Simulation summary

Calculations on an unsupported 3-cation-layer ZrO₂ (101) slab cleaved from the tetragonal P42/nmc phase (indexed on a 3.6 × 3.6 × 5.2 Å cell, in-plane lattice relaxed, with areas as cut, bare) with one-shot HSE06 on r2SCAN+rVV10 orbitals and geometries (remark: not checked against measurements; the film left that phase as it relaxed, and what it became depends on the search; the k-mesh can miss a band edge) yield an ionisation energy (mean of both faces) of 8.33 eV, an electron affinity (mean of both faces) of 2.77 eV and a computed band gap (counting any surface states) of 5.57 eV.
With r2SCAN+rVV10, we obtain for a freestanding nanosheet of polar Pmn2_1-phase HfO₂ with (110) faces and 5 cation layers (indexed on a 3.4 × 5.1 × 3.8 Å cell, in-plane lattice relaxed, with areas as cut, bare) (remark: not checked against measurements; the film left that phase as it relaxed, and what it became depends on the search; the k-mesh can miss a band edge) an ionisation energy (mean of both faces) of 7.50 eV, an electron affinity (mean of both faces) of 2.61 eV and a computed band gap (counting any surface states) of 4.89 eV.